Computed values

formula  symmetry  functional  phonon-limited resistivity at 300 K [μΩ cm]
hexagonal ScHf3Be4Ge4  No. 187  r²SCAN  16
NdB2C  P42/mbc  r²SCAN  60
orthorhombic Hf4Si3AsTe4  No. 25  r²SCAN  18
Ni3Be4Si2  R3m  r²SCAN  10
tetragonal CsZn2As2  No. 139  r²SCAN  32
orthorhombic Ti3BeB4C  No. 38  r²SCAN  12
tetragonal Hf2O3  No. 115  r²SCAN  116
tetragonal Sc6RuN4  No. 139  r²SCAN  24
trigonal ordered MoGa0.75Al4.25  No. 150  PBEsol  14
cubic Na3LaTa4O12  No. 204  r²SCAN  23
hexagonal TiBeB  No. 194  r²SCAN  14
rhombohedral YB  No. 166  r²SCAN  43
tetragonal HfPd2Ag3  No. 129  r²SCAN  15
triclinic Sc7ZrO4  No. 1  r²SCAN  79